Computed values

1. (101) surface of α-cristobalite SiO$_{2}$ with a single-silanol density of 4.9 nm⁻², surface O atom (bonded to 2 Si, and to La of the adsorbate; 1.7 Å below the adsorbate-free surface's top heavy atom) beside the adsorbed product of the step La-O-H* + Hf(NMe2)4 → La-O-Hf(NMe2)3* + HNMe2 (earlier: LaCp3 binds at O-H and loses Cp as CpH, then H2O replaces the grafted group's Cp with OH, releasing CpH (twice)), coverage 0.61 per nm²: r2SCAN+rVV10 (remark: the product may have lower forms) smallest bond length d(O–Si) 1.63 Å, longest O–Si bond length 1.64 Å, O–La(ads) bond length 2.78 Å